When a surface Ta atom (bonded to 10 Ta, and to Cl of the adsorbate; level with the adsorbate-free surface's top heavy atom; one of 4 alike) beside the adsorbed product of the step HfCl4 → HfCl3* + Cl* on Ta(110) (clean surface) (coverage 0.81 per nm²) is calculated with PBEsol ΔSCF on r2SCAN+rVV10 geometries (remark: its lab check passed, but had no case like this; the product may have lower forms), the core-level Ta 4f7/2 binding energy (from the Fermi level, calibrated to one measured line) is 22.00 eV and the core-level Ta 4f7/2 binding-energy shift (relative to the substrate's own line) is 0.44 eV.
We ran DFT-HSE06 on interstitial Ag in alpha-Al2O3 (R-3c) (net spin 0 μB at charge +1 and 1 μB at charge 0) (remark: the same atoms are lower as another defect; one charge is never the lowest (negative U); such energies were too low in their lab check) and found that its vertical photoionization energy (electron release from charge 0) is 2.80 eV and its vertical emission energy if radiative (hole capture at charge 0) is 5.32 eV.
We ran DFT-PBEsol on a single oxygen atom on the (100) face of gold (remark: the same calculation in r2SCAN+rVV10 missed its lab check on barriers) and found that its hopping diffusion barrier in the easiest direction is 0.052 eV.
We ran RPBE on intragranular diffusion of Co in bulk Ru (remark: the same calculation in r2SCAN missed its lab check) and found that its activation energy including any defect formation is 4.58 eV.
We ran DD-RSH-CAM on a Cd-on-Al substitution (CdAl) in ScAl$_{7}$N$_{8}$ (Cm) (an ordered alloy, on the 2a site with 4 N neighbours at a mean 1.91 Å) (remark: this charge state isn't settled) and found that its distance from the Cd atom to its nearest neighbour, N (charge +1) is 2.15 Å and its displacement of the Cd atom from the lattice site (charge +1) is 0.16 Å.
When an In atom (bonded to 6 O; 3.20 Å from the defect) at interstitial H (charge +1; as a hydroxyl; nearest metals In at 2.5 Å, In at 2.5 Å, Ga at 2.5 Å, Ga at 2.5 Å and In at 2.9 Å) in amorphous phase of In-Ga-Zn-O with 2:1:1 cation stoichiometry is calculated with DFT-r2SCAN (remark: not checked against measurements; a learned potential made the glass; without the cell's charged background, about 0.2 eV higher per unit of positive charge; with the core hole its sign may differ), the initial-state In 1s binding-energy shift (relative to its element's mean in the defect-free film) is 0.30 eV and the initial-state In 1s binding-energy shift (relative to the same atom without the defect) is 0.01 eV.
We ran HSE06-D3(BJ)//r2SCAN+rVV10 with a CCSD(T) cluster correction on the etch step (*N)2(*NH)SiH + HF(g) → (*N)(*NH)SiHF + *NH (HF breaking the Si-N back bond (to *N)) on β-Si3N4(0001) with 6.0 Si-H and 6.0 NH per nm² (1.50 nm² cell) (remark: not checked against measurements) and found that its adsorption energy before reaction (negative if bound) is -0.42 eV and its reaction energy (from the separated reactants to the product) is 0.06 eV.
We ran RPBE on rescaled r2SCAN geometries on phosphorus trapped by the silicon vacancy in nickel monosilicide (NiSi) (Pnma) (remark: not checked against measurements; the lowest interstitial has a host atom off its site, which may take a high barrier to reach; in the undisturbed crystal it would dissolve less, bind to vacancies much more strongly and perhaps move faster) and found that its log10 of the vacancies per host atom needed to trap half of the P (400 °C) is -28.7 and its log10 of the vacancies per host atom needed to trap half of the P (800 °C) is -18.0.
When the Ta-vacancy pair (TaHf–VO) in hafnium zirconate (HfZrO$_{4}$) (Pc) (polar orthorhombic phase, Hf and Zr in alternate (001) planes, charge 0, spin 1/2, on the O site with 2 Hf and 2 Zr at a mean 2.19 Å, about C1 symmetry, nucleus: O with 2 Hf at 2.03 to 2.13 Å and 1 Zr at 2.16 Å, 3.5 Å from the atom with the most spin) is calculated with DFT-HSE06, the isotropic ¹⁷O hyperfine coupling a is -4.21 MHz, the axial ¹⁷O hyperfine coupling b (A∥ = a + 2b) is -1.53 MHz, the quadrupole coupling eQVzz/h of ¹⁷O is 1.40 MHz, the field-gradient asymmetry η is 0.54, the net spin on the atom (in its Voronoi cell) is 0.016 electrons and the net s spin on the atom (in its PAW sphere) is 0.001 electrons.
When the ligand transfer F* + SiF2Cl2 → Cl* + SiF3Cl, which hands Cl to a top La atom (originally bonded to 9 F) on LaF$_{3}$(0001) slab (1.33 nm² cell) is calculated with r2SCAN+rVV10 (remark: other bonds change too; the saddle covers only a later part of the step), the zero-point correction to the transition-state energy (relative to the separated reactants) is 0.03 eV.
We ran LC-ωPBE-D3(BJ)/SMD//B3LYP-D4 on the aqueous cleavage of the Si-H bond of SiH2(NH2)-H (a cluster model of hydrogen-rich nitride or polysilazane) by F⁻ (3 further explicit waters, etchant at 1 mol/L, associative path) (remark: this method missed its lab check) and found that its Gibbs energy barrier at 25 °C (largest rise from the reactants or any minimum reached first) is 70.8 kJ/mol and its log10 of the Eyring rate per bond in s⁻¹ (25 °C, 1 mol/L of etchant) is 0.4.
We ran DFT-HSE06 on Mg on Si's site next to interstitial Li in α-quartz SiO2 (P3221) (charge +1, spin 1, about C2 symmetry, nucleus: Mg with 4 O at 1.87 to 1.96 Å and 1 Li at 2.58 Å, part of the defect, 1.96 Å from the atom with the most spin) (remark: the ground state is unsure) and found that its quadrupole coupling eQVzz/h of ²⁵Mg is 7.23 MHz, its field-gradient asymmetry η is 0.48, its net spin on the atom (in its Voronoi cell) is -0.003 electrons, its net s spin on the atom (in its PAW sphere) is -0.003 electrons and its net p spin on the atom (in its PAW sphere) is -0.003 electrons.